Simulation summary

## Ba2TiO4 (space group P21/c), Al on Ti's site
hybrid DFT (HSE06) results
luminescence band width at room temperature for capture of an electron by the defect with charge 0: 0.69 eV